First-principles data

monoclinic HfO2 (P21/c), Nb on Hf's site next to Sr on Hf's site, charge 0, spin 1/2, about C1 symmetry, nucleus: Hf with 7 O at 1.97 to 2.41 Å, 2.09 Å from the atom with the most spin by r²SCAN on HSE06 geometries (remark: this charge is never the stable one; the isotropic part lacks core polarization) -> isotropic hyperfine coupling constant of ¹⁷⁷Hf -21.0 MHz, ¹⁷⁷Hf dipolar HFC A_dip (A∥ = A_iso + 2A_dip) -0.98 MHz
PtF6 + Al(CH3)2Cl → PtClF5 + Al(CH3)2F (gas-phase ligand exchange) by r²SCAN-D4//ωB97X-D3(BJ) (remark: not checked against measurements; strong spin-orbit coupling is left out) -> molar reaction enthalpy Δ_rH at T = 298 K -94.2 kJ/mol